crystal & case & functional & remark & result \\
\hline
loss of one Br atom from adsorbed SiBr$_2$Cl to the surface, forming SiBrCl* and Br*, on Si-terminated Mo$_5$Si$_3$(110) & - & RPBE//rev-vdW-DF2 & the saddle has no imaginary mode on a rigid slab; the saddle is mainly another motion than the bond's breaking & reaction barrier measured from the adsorbed reactant 0.09 eV \\
a-InGaZnO (In:Ga:Zn = 3:1:1) & In atom (bonded to 5 O; to 6 O without the defect; 2.43 Å from the defect) at an O vacancy (charge 0; the missing O was bonded to 3 In and 1 Zn; nearest metals In at 1.8 Å, In at 2.1 Å, Zn at 2.4 Å, In at 2.4 Å and Ga at 2.9 Å) & HSE06 on r2SCAN geometries & such values missed their lab check, which had only other elements; a learned potential made the glass & ¹¹⁵In nuclear quadrupole coupling constant (C_Q) -254 MHz \\
clean rutile SnO$_2$(110) surface & C atom (in C9H17HfN2; bonded to H, 2 C and Hf; one of 5 alike) of reacted HfCp(NMe2)3 (split into C9H17HfN2 (on O) and C2H6N (on Sn)), coverage 0.78 per nm² & r2SCAN on r2SCAN+rVV10 geometries & other products may be lower & Bader charge on C in the ground state -0.20 e; final-state Bader charge of C, including the core-hole charge -1.29 e; adsorbate's uptake of Bader electrons in response to core ionisation (overstates the charge transfer) 0.23; range (max − min) of C 1s shifts over like atoms in the initial-state approximation 0.23 eV \\
the aqueous cleavage of the Si-Cl bond of Si(SiH3)3-Cl (a cluster model of silicon after a halogen's etch) by water & 2 further explicit waters, in pure water, associative path & DLPNO-CCSD(T)/CBS//B3LYP-D4 plus ωB97M-V/SMD solvation & this method missed its lab check; no saddle was found, so a constrained structure stands in for it & Gibbs free energy of the first transition state (Si-O bond formation) relative to the separated reactants at 25 °C 28.2 kJ/mol \\